r2SCAN on HSE06 geometries predicts that a Ta interstitial defect (Ta_i) in corundum (aluminium oxide) (charge +1, spin 1, about S6 symmetry, nucleus: Al with 6 O at 1.85 to 1.98 Å, 5.15 Å from the atom with the most spin, mean of 6 alike) has a quadrupole coupling eQVzz/h of ²⁷Al of 2.26 MHz and a net spin on the atom (in its Voronoi cell) of 0.000 electrons. DD-PBE0 on HSE06 geometries gives a Be–vacancy defect pair (Be_Al–V_Al) in aluminium nitride (charge -1, spin 3/2, about Cs symmetry, nucleus: Al with 4 N at 1.87 to 1.91 Å, 1.87 Å from the atom with the most spin, mean of 2 alike) (remark: a state with opposed spins is lower; the ground state is unsure; the sign means little, as η is near 1) a quadrupole coupling eQVzz/h of ²⁷Al of 4.67 MHz.